Compound	Symmetry	Functional	Formation energy per atom [eV/atom]
Rb₂AsOF₅	I4mm, no. 107	HSE06 hybrid DFT	-2.44
Cu₂LuLaO₂Te₂	P4mm, no. 99	r2SCAN meta-GGA	-1.99
LaSc	P4/nmm, no. 129	mBEEF	0.07
Cu₂Rh₄ZrHf₅	I4/mmm, no. 139	DFT (PBEsol)	-0.59
AlLiI₄	I4̄, no. 82	HSE06 hybrid DFT	-1.10
AuMoTi₂	Fm3̄m, no. 225	MACE-MPA-0 (machine-learned potential)	-0.25
Pb₂Si₃	C2/m, no. 12	r2SCAN meta-GGA	0.30
Al₂InAsP₂	P3m1, no. 156	DFT-LDA	-0.45